| compound | symmetry | case | theory | result | experimental value |
|---|---|---|---|---|---|
| orthorhombic AuGa2Pd6 | Fmmm, #69 | - | r2SCAN | electric field gradient (EFG) V_zz at gold nuclei -5.45 ×10²¹ V/m²; asymmetry parameter of the electric field gradient at Au 0.24; Au NQCC (absolute value) 72.0 MHz; highest nuclear quadrupole resonance frequency of gold 36.3 MHz | - |
| orthorhombic AuV3 | Cmmm, #65 | - | r2SCAN | electric field gradient (EFG) V_zz at gold nuclei 11.6 ×10²¹ V/m²; asymmetry parameter of the electric field gradient at Au 0.05; Au NQCC (absolute value) 154 MHz; highest nuclear quadrupole resonance frequency of gold 77.0 MHz | - |
| Gd2GeCl2 | P-3m1 | - | r2SCAN+SOC | magnetic anisotropy energy density 0.051 MJ/m³; magneto-crystalline anisotropy energy E_MCA 0.021 meV per magnetic atom | - |
| orthorhombic Ag2O3Sr | Pmmn, #59 | - | r2SCAN | VLT (10 nm film) 58 % | - |
| I41md NbAs(001) on P4/nmm BaHCl(001) | - | - | r2SCAN+rVV10 | shortest interatomic distance across the interface 3.29 Å; interface dipole Δ -0.04 eV | - |
| hexagonal In2P2Sr | P6_3/mmc, #194 | vacant P site (VP) | DD-RSH-CAM | trap level E_t − E_v (+1/0) 0.25 eV; trap depth E_c − E_t (+1/0) 0.78 eV; trap level E_t − E_v (0/-1) 0.43 eV; trap depth E_c − E_t (0/-1) 0.59 eV; trap level E_t − E_v (-1/-2) 0.92 eV; trap depth E_c − E_t (-1/-2) 0.10 eV | - |
| tetragonal AlIn5 | P4/mmm, #123 | - | r2SCAN | energy above the convex hull 89 meV/atom | - |
| Ba2AlTe4 | P21/m | - | HSE06+SOC | S (undoped, τ ∝ 1/DOS, 600 K) 0 μV K⁻¹; S (undoped, τ ∝ 1/DOS, 900 K) -2 μV K⁻¹ | - |
| monoclinic AlNi2Pt6 | C2/m, #12 | - | r2SCAN+SOC | magnetic anisotropy energy density 0.80 MJ/m³; magneto-crystalline anisotropy energy E_MCA 0.32 meV per magnetic atom; anisotropy field 8.3 T; magnetic hardness parameter 4.14; theoretical (BH)_max 12 kJ/m³ | - |
| orthorhombic AlAu2Mg3 | Ibam, #72 | Au-197 Mossbauer data | r2SCAN | quadrupole splitting (QS) at the Au site -1.73 mm/s; electric field gradient (EFG) V_zz at gold nuclei -16.0 ×10²¹ V/m²; asymmetry parameter of the electric field gradient at Au 0.31 | - |
| monoclinic K3NpSc2Se6 | C2/m, #12 | - | HSE06 | calculated minimum vertical gap between the valence and conduction bands 1.93 eV | - |
| tetragonal Au4Cr | I4/m, #87 | - | r2SCAN+SOC | Cr orbital moment for magnetization along the c axis -0.025 μ_B; m_orb(Cr) for M ∥ a -0.021 μ_B | - |
| rhombohedral Au2GeIn | R-3m, #166 | - | r2SCAN | electric field gradient (EFG) V_zz at gold nuclei 5.13 ×10²¹ V/m²; asymmetry parameter of the electric field gradient at Au 0.00; Au NQCC (absolute value) 67.8 MHz; highest nuclear quadrupole resonance frequency of gold 33.9 MHz | - |
| monoclinic LaN3Os | P2_1/c, #14 | Os-189 Mossbauer data | r2SCAN | quadrupole coupling eQV_zz at the Os site 19.22 mm/s; electric field gradient (EFG) V_zz at osmium nuclei 27.0 ×10²¹ V/m²; asymmetry parameter of the electric field gradient at Os 0.34 | - |
| amorphous Ga0.17Se0.83 | - | - | r2SCAN with HSE06's shift | calculated Tauc gap 1.350 eV | - |
| Sr4Ca5Mg2 | P2/m | - | r2SCAN | magnetic moment 0.00 Bohr magnetons per atom | - |
| trigonal zinc oxide (ZnO) | P3m1, #156 | - | r2SCAN | Fröhlich coupling constant α for holes 2.07; h⁺ polaron binding energy 148 meV; m* (hole polaron) 3.4 m0 | - |
| trigonal Cl6LiMnTl2 | P-3m1, #164 | - | HSE06 | size of the largest magnetic moment inside any manganese atomic sphere 3.92 μ_B | - |
| 27H-silicon carbide | - | - | r2SCAN | ordinary refractive index 2.562 | SiC (hexagonal, P63mc): refractive index 2.647 (single crystal, at 590 nm, in the basal plane) |
| BiPO4(0001) (P3_121)/InN(0001)A (P6_3mc) interface | - | - | r2SCAN+rVV10 with HSE06 band edges | conduction band lineup (BiPO4 measured from InN) 3.08 eV | - |
| cubic Ca3Ni6Si2 | Im-3m, #229 | - | r2SCAN | formation energy from the elements -0.39 eV per atom | - |
| tetragonal CoGa3Rh2 | P4/mmm, #123 | - | r2SCAN+SOC | magnetic anisotropy energy density 0.040 MJ/m³; magneto-crystalline anisotropy energy E_MCA 0.019 meV per magnetic atom | - |
| orthorhombic B2CaLaNi2Pt6 | Cmmm, #65 | - | r2SCAN | asymmetry parameter of the electric field gradient at Ni 0.39 | - |
| NiIn2Se4 | P1 | - | r2SCAN+rVV10 | root-mean-square displacement of nickel atoms along a at 298 K 0.119 Å; rms displacement u_rms of Ni along [010] at T = 298 K 0.125 Å; Ni c-axis RMS displacement at 298 K 0.116 Å; root-mean-square displacement of indium atoms along a at 298 K 0.122 Å; rms displacement u_rms of In along [010] at T = 298 K 0.121 Å; In c-axis RMS displacement at 298 K 0.117 Å | - |